unsupported (001) nanosheet comprising 6 cationic layers of orthorhombic Pca21-Hf$_{0.5}$Zr$_{0.5}$O$_{2}$, polar axis c, Hf and Zr in alternate planes, at -3% biaxial strain, with 1 × (OH⁻ added on the positive face and H⁺ added on the negative face) per 25 Å² cell
functional: r2SCAN on r2SCAN+rVV10 geometries
remark: not checked against measurements; rough, as the bare film leaves this phase
energy change from the bare film (per pair of charges put on the faces, taking up H2O, negative if favorable): -0.407 eV

an extra Li atom in amorphous TaN, relaxed from the largest voids, mean over sites
functional: PBEsol on r2SCAN geometries
remark: not checked against measurements; a learned potential made the glass; the glass settled further at some sites
solution energy (against bulk Li): -0.81 eV